DFT results

Co₂₈Ni (space group I4̄3m, #217), (100) surface by DFT (r2SCAN) (remark: on (100), with the saddle 0.64 eV below the gas) => r2SCAN H₂S(g) dissociative chemisorption barrier 0.00 eV
Mn₃Pd₆Bi (space group C2/m, #12), (001) surface by DFT (r2SCAN) (remark: on (001), next to Pd) => r2SCAN H₂S(g) dissociative chemisorption barrier 0.15 eV, ΔE‡_diss(H₂S*, r²SCAN) 0.34 eV, ETS(H₂S dissociation, r²SCAN) 0.15 eV, adsorption energy ΔE_ads of H₂S dissociated into neighboring fragments, calculated with r2SCAN -0.63 eV
Mn₃Pd₆Pb (space group P4/mmm, #123), (001) surface by DFT (r2SCAN) (remark: on the Pd side of (001), with the saddle 0.41 eV below the gas) => r2SCAN H₂S(g) dissociative chemisorption barrier 0.00 eV
MnPd₃Zn₂ (space group P2/m, #10), (001) surface by DFT (r2SCAN) (remark: on (001), S next to Pd and Zn, H to Pd) => r2SCAN H₂S(g) dissociative chemisorption barrier 0.01 eV, ΔE‡_diss(H₂S*, r²SCAN) 0.35 eV, ETS(H₂S dissociation, r²SCAN) 0.01 eV
MnPd₃Cd₂ (space group P2/m, #10), (001) surface by DFT (r2SCAN) (remark: on (001), S next to Cd and Pd, H to Pd) => r2SCAN H₂S(g) dissociative chemisorption barrier 0.14 eV, ΔE‡_diss(H₂S*, r²SCAN) 0.39 eV, ETS(H₂S dissociation, r²SCAN) 0.14 eV, adsorption energy ΔE_ads of H₂S dissociated into neighboring fragments, calculated with r2SCAN -0.68 eV